First-principles data

Crystal & Case & Theory & Remark & Result \\
\hline
amorphous Si2N2O & one Ne atom, at one cell's bottleneck, in a ring of 5 Si, 4 N and 1 O atoms, centred 1.61 Å from the nearest atom of the undisturbed glass, closest contact Ne to O 2.12 Å & transition-state theory on r²SCAN+rVV10 & not checked against measurements; a learned potential made the glass; uncertain by an order of magnitude or more; a real film may be far more permeable & log10 permeability coefficient (mol m⁻¹ s⁻¹ Pa⁻¹) for that cell at 25 °C, dilute gas -61.1; log10 permeability coefficient (mol m⁻¹ s⁻¹ Pa⁻¹) for that cell at 200 °C, dilute gas -43.6; log10 permeability coefficient (mol m⁻¹ s⁻¹ Pa⁻¹) for that cell at 400 °C, dilute gas -34.7; log10 permeability coefficient (mol m⁻¹ s⁻¹ Pa⁻¹) for that cell at 900 °C, dilute gas -25.7 \\
a-Si:H supercell of composition H₁₂Si₁₀₈ (hydrogen atomic fraction 10%) & one NO molecule & transition-state theory on r²SCAN+rVV10 & not checked against measurements; a learned potential made the glass; the search can miss sites where the gas takes an electron or reacts; for the intact gas, which may also react with the glass; may be too low, as a cell with no path isn't counted; uncertain by an order of magnitude or more; a real film may be far more permeable; in some cells the gas reacts beyond the saddle & log10 of the permeability in mol/(m s Pa) (dilute gas, 25 °C, median from one cell) -36.5; log10 of the permeability in mol/(m s Pa) (dilute gas, 200 °C, median from one cell) -28.7; log10 of the permeability in mol/(m s Pa) (dilute gas, 400 °C, median from one cell) -24.7 \\